| Crystal | Symmetry | System | measured | Theory | Remark | Result |
|---|---|---|---|---|---|---|
| Al4 As1 P3 | P-43m, no. 215 | - | - | HSEsol | doubtful: it includes the strain energy of another functional's geometry | energy of mixing from AlP and AlAs in the F-43m structure 5.227 meV/atom |
| Nb1 W1 (010) surface | Cmmm, no. 65 | slab thickness = 9.0 Å | - | DFT (r2SCAN) | - | density of states within about 0.2 eV of the Fermi level 0.793 states/eV per atom |
| Cd1 Hg1 Se2 (11-20) surface | P3m1, no. 156 | slab thickness = 4.4 Å | - | DFT (r2SCAN) | doubtful: it includes the strain energy of another functional's geometry | surface energy 0.21 J/m2 |
| half-Heusler TiPtGe | F-43m | Co substituting for Pt, 1 in 8 | - | PET-OMat-S (machine-learned potential) | - | substitution energy 0.72 eV |
| O3 Sc2 | R-3c, no. 167 | - | O3 Sc2 (Ia-3): band gap 6.0 eV (approximate) | revPBE | - | calculated band gap 4.20 eV |
| Al2 In1 P3 (11-20) surface | P3m1, no. 156 | slab thickness = 4.0 Å | - | GLLB-SC | - | calculated band gap 3.70 eV |
| LaCuOTe | P4/nmm | (100) surface, 10.3 Å film | - | DFT (PBEsol) | - | ionization energy 3.19 eV |
| Hf1 O4 Zr1 (110) surface | I4_1/a, no. 88 | slab thickness = 5.4 Å | - | DFT (PBEsol) | - | ionization energy 5.21 eV |
| C1 Ge1 Sn2 | R3m, no. 160 | - | - | rev-vdW-DF2 | - | density of states within about 0.4 eV of the Fermi level 0.205 states/eV per atom |
| Sb4 Se3 Te3 | - | Cl_Te (site 3 of 3) in a sheet, 1 out of 6 | - | DFT (r2SCAN) | doubtful | mean distance from the doped site to its 3 nearest neighbours 2.938 Å |
| Ir3Ge7-type Mo3Sb7 | - | - | - | TPSS | doubtful | density of states within about 0.4 eV of the Fermi level 0.703 states/eV per atom |
| beta-quartz SiO2 | - | - | SiO2 (alpha quartz, P3121): formation enthalpy -910.7 kJ/mol (single crystal, 298.15 K) | DFT (PBEsol) | - | formation energy -2.76 eV/atom |